{"formula": "4H-silicon carbide", "case": "Er_{Si}, 4H polytype, quasi-cubic (k) Si site, charge +1, 2 unpaired electrons, no free-carrier scattering, 1e20 defects/cm³, averaged over directions", "xc": "PBEsol (partly with r2SCAN force constants) + T-matrix and Boltzmann transport", "remark": "the same calculation in r2SCAN missed its lab check on dopants that give free carriers; the defect's scattering is probably a little low; leaves out scattering by the defect's spin or reorientation; rough, as its electronic state depends on the k-points; sensitive to a small gap between the defect's levels", "suppression of the phonon thermal conductivity at 300 K [%]": 73, "defect contribution to the thermal resistivity at 300 K [m K/kW]": 6.2}
{"formula": "wurtzite zinc oxide", "case": "Sb_{Zn}, charge +2, 1 unpaired electron, no free-carrier scattering, 1e20 defects/cm³, averaged over directions", "xc": "HSE06 (partly with r2SCAN force constants) + T-matrix and Boltzmann transport", "remark": "the same calculation in r2SCAN missed its lab check on dopants that give free carriers; the defect's scattering is probably a little low; leaves out scattering by the defect's spin or reorientation", "suppression of the phonon thermal conductivity at 300 K [%]": 63, "defect contribution to the thermal resistivity at 300 K [m K/kW]": 31}